{"compound": "LaNi5H6", "space_group": "P3m1", "method": "r²SCAN", "remark": "the magnetic order is undecided", "net spin moment [μ_B/atom]": 0.08}
{"compound": "Na2Ca2N", "space_group": "P-3m1", "method": "optB86b-vdW", "net spin moment [μ_B/atom]": 0.00}
{"compound": "barium digermanide", "space_group": "P4332", "method": "r²SCAN", "net spin moment [μ_B/atom]": 0.00}
{"compound": "TaB2PO8", "space_group": "R3", "method": "r²SCAN", "net spin moment [μ_B/atom]": 0.00}
{"compound": "LaScS2 (lanthanum scandium sulfide)", "space_group": "R-3m", "method": "r²SCAN", "net spin moment [μ_B/atom]": 0.00}
{"compound": "intermetallic LiZn2Al", "space_group": "Pmmn", "method": "r²SCAN", "net spin moment [μ_B/atom]": 0.00}
{"compound": "KSrGeF7", "space_group": "C2", "method": "r²SCAN", "net spin moment [μ_B/atom]": 0.00}
{"compound": "intermetallic Pr2MgAu4Hg3", "space_group": "R-3m", "method": "r²SCAN", "remark": "4f moments left out", "net spin moment [μ_B/atom]": 0.00}
{"compound": "Be2Os(CN)6", "space_group": "Immm", "method": "r²SCAN", "net spin moment [μ_B/atom]": 0.00}
{"compound": "RbScMo2O8", "space_group": "P-3m1", "method": "r²SCAN", "net spin moment [μ_B/atom]": 0.00}
{"compound": "SnMoO2F4", "space_group": "P-421m", "method": "r²SCAN", "net spin moment [μ_B/atom]": 0.00}
{"compound": "intermetallic PdCdBi", "space_group": "F-43m", "method": "r²SCAN", "net spin moment [μ_B/atom]": 0.00}
{"compound": "TlBiF4 (thallium bismuth fluoride)", "space_group": "P4/mmm", "method": "r²SCAN+rVV10", "net spin moment [μ_B/atom]": 0.00}
{"compound": "BaCu2Si2 (barium copper silicide)", "space_group": "I4/mmm", "method": "r²SCAN", "net spin moment [μ_B/atom]": 0.00}
{"compound": "intermetallic La5ThIn2", "space_group": "P4/mmm", "method": "r²SCAN", "net spin moment [μ_B/atom]": 0.00}
{"compound": "Na2CuP (sodium copper phosphide)", "space_group": "Cmcm", "method": "rev-vdW-DF2", "net spin moment [μ_B/atom]": 0.00}
{"compound": "RbLiSnO2 (rubidium lithium tin oxide)", "space_group": "C2/m", "method": "vdW-DF-cx", "net spin moment [μ_B/atom]": 0.00}
{"compound": "LiNi2FeO6 (lithium nickel iron oxide)", "space_group": "R3", "method": "r²SCAN+U", "net spin moment [μ_B/atom]": 0.50}
{"compound": "1T-tantalum diselenide", "method": "optB86b-vdW", "net spin moment [μ_B/atom]": 0.00}
{"compound": "LiTiPt2", "space_group": "Fm-3m", "method": "r²SCAN", "net spin moment [μ_B/atom]": 0.00}
{"compound": "K2TlAsOS2", "space_group": "Cm", "method": "r²SCAN", "net spin moment [μ_B/atom]": 0.00}
{"compound": "Y2O2(O2)", "space_group": "P-3m1", "method": "r²SCAN+rVV10", "net spin moment [μ_B/atom]": 0.00}
{"compound": "HfSiO4", "space_group": "I41/amd", "method": "r²SCAN+rVV10", "net spin moment [μ_B/atom]": 0.00}
{"compound": "L21 SmAg2In", "method": "r²SCAN", "remark": "4f moments left out", "net spin moment [μ_B/atom]": 0.00}
{"compound": "sodium thioarsenate", "space_group": "P-421c", "method": "GGA-PBEsol", "net spin moment [μ_B/atom]": 0.00}
{"compound": "Co2ReN3", "space_group": "P4/mmm", "method": "r²SCAN", "net spin moment [μ_B/atom]": 0.61}
{"compound": "BaRu2B2 (barium ruthenium boride)", "space_group": "I4/mmm", "method": "r²SCAN", "net spin moment [μ_B/atom]": 0.00}
{"compound": "KMg2BiTe (potassium magnesium bismuth telluride)", "space_group": "I4mm", "method": "r²SCAN+rVV10", "net spin moment [μ_B/atom]": 0.00}
{"compound": "KMo3Se9 (potassium molybdenum selenide)", "space_group": "P1", "method": "r²SCAN+rVV10", "net spin moment [μ_B/atom]": 0.00}
{"compound": "NaLi2Br3 (sodium lithium bromide)", "space_group": "Cc", "method": "r²SCAN", "net spin moment [μ_B/atom]": 0.00}
{"compound": "FeHF4", "space_group": "Imma", "method": "r²SCAN+U", "net spin moment [μ_B/atom]": 0.00}
{"compound": "TaO(AsO4)", "space_group": "P212121", "method": "r²SCAN", "net spin moment [μ_B/atom]": 0.00}